{"formula": "Al2SnBr8", "sg": "C2/m", "xc": "r2SCAN+rVV10", "n-type DOS effective mass [m0]": 1.4, "conduction band effective density of states Nc at 300 K [per cm³]": 4.3e+19, "E_CB2 − E_CB1 [eV]": 0.31, "effective mass (holes) [m0]": 2.8, "density of states effective mass of holes [m0]": 5.5, "VB effective density of states at 300 K [per cm³]": 3.3e+20}
{"formula": "Zr2Pd3Ag", "sg": "P4mm", "xc": "r2SCAN meta-GGA", "unscreened intraband plasma energy [eV]": 4.10, "smallest principal value of unscreened ħω_p [eV]": 3.51, "lowest plasmon energy ħω_pl [eV]": 10.98, "solar absorptance at zero transmittance [%]": 52, "visible light transmittance of a 10 nm film [%]": 29, "hyperbolic bandwidth [eV]": 0.00}
{"formula": "tetragonal CsRb2CdH5", "sg": "#140", "xc": "r2SCAN meta-GGA", "energy above the convex hull [meV per atom]": 0.0, "E_coh [eV per atom]": 1.92, "density ρ [g/cm^3]": 3.48}
{"formula": "triclinic Sr4TiN4", "sg": "#2", "xc": "r2SCAN meta-GGA", "Ti–N nearest-neighbor distance [Å]": 1.95, "Sr–N nearest-neighbor distance [Å]": 2.55}
{"formula": "cubic MgHfPd2", "sg": "#225", "xc": "r2SCAN meta-GGA", "total DOS at the Fermi energy calculated with SOC [per eV per atom]": 0.53}
{"formula": "LaYNiPt", "sg": "Amm2", "xc": "r2SCAN meta-GGA", "Ni–Pt nearest-neighbor distance [Å]": 2.78, "Y–Pt nearest-neighbor distance [Å]": 2.96, "La–Ni nearest-neighbor distance [Å]": 2.97}
{"formula": "orthorhombic HfZrSn4", "sg": "#38", "xc": "r2SCAN meta-GGA", "5d-projected local density of states at the Fermi level per eV per hafnium atom": 0.47, "4d-projected local density of states at the Fermi level per eV per zirconium atom": 0.52, "5s-projected local density of states at the Fermi level per eV per tin atom": 0.038, "5p-projected local density of states at the Fermi level per eV per tin atom": 0.13}
{"formula": "calcium oxyapatite (Ca10O(PO4)6)", "xc": "r2SCAN + SOC", "valence-band spin splitting [meV]": 0.00, "conduction band spin-splitting energy [meV]": 0.00}
{"formula": "orthorhombic SrPdSnSb", "sg": "#63", "xc": "r2SCAN+rVV10", "4d-projected local density of states at the Fermi level per eV per strontium atom": 0.29, "4d-projected local density of states at the Fermi level per eV per palladium atom": 0.26, "5s-projected local density of states at the Fermi level per eV per tin atom": 0.12, "5p-projected local density of states at the Fermi level per eV per tin atom": 0.42, "5s-projected local density of states at the Fermi level per eV per antimony atom": 0.042, "5p-projected local density of states at the Fermi level per eV per antimony atom": 0.50}
{"formula": "monoclinic C8H5NO8U", "sg": "#15", "xc": "r2SCAN+rVV10", "elastic constant C44 [GPa]": 9.8, "elastic constant C55 [GPa]": 21.1, "elastic constant C66 [GPa]": 10.7, "elastic constant C15 [GPa]": 19.1, "elastic constant C25 [GPa]": 14.9, "elastic constant C35 [GPa]": 17.3}
{"formula": "triclinic C20H16N14Ni", "sg": "#2", "xc": "r2SCAN+rVV10", "magnetic polarization J [T]": 0.045}
{"formula": "tetragonal Rh3CuZn4", "sg": "#139", "xc": "r2SCAN meta-GGA", "unsigned quadrupole coupling constant (QCC) of Zn [MHz]": 4.15, "highest Zn NQR frequency [MHz]": 1.18}
{"formula": "hexagonal Ba6Y2Ti4O17", "sg": "#194", "xc": "r2SCAN meta-GGA", "elastic constant C11 [GPa]": 184, "elastic constant C12 [GPa]": 67.2, "elastic constant C13 [GPa]": 68.4, "elastic constant C33 [GPa]": 242, "elastic constant C44 [GPa]": 46.2}
{"formula": "tetragonal LaTiTaGe2", "sg": "#119", "xc": "r2SCAN meta-GGA", "R at λ = 450 nm [%]": 44, "R at λ = 550 nm [%]": 47, "R at λ = 633 nm [%]": 50, "R at λ = 650 nm [%]": 50}
{"formula": "orthorhombic Ca5V3O12", "sg": "#62", "xc": "r2SCAN+U", "density ρ [g/cm^3]": 3.22}
{"formula": "monoclinic LiScGa2Cl6", "sg": "#14", "xc": "r2SCAN + SOC", "valence-band spin splitting [meV]": 0.00, "valence-band spin-splitting strength αv [eV Å]": 0.00, "conduction band spin-splitting energy [meV]": 0.00, "CB spin-splitting coefficient α [eV Å]": 0.00}